Simulation summary

At the r2SCAN+rVV10 level, the band of the Si-O stretch of O bonded to Ru and Si (mixed with the Si-O stretch of OH bonded to Si; one mode per cell) at the reacting site before the step O-H* + O-Ru(EtCp)* → (O)2Ru* + EtCpH (earlier: Ru(EtCp)(dmpd) binds at O-H and loses dmpd as Hdmpd; dmpd = 2,4-dimethylpentadienyl) on amorphous SiO2 with 4.1 OH per nm² (1.5 nm² cell) (remark: such values missed their lab check in r2SCAN+rVV10; one small patch, and a learned potential made the glass) shows a band position (harmonic approximation) of 1007 cm^-1 and an ω_harm (D in place of H) of 1013 cm^-1.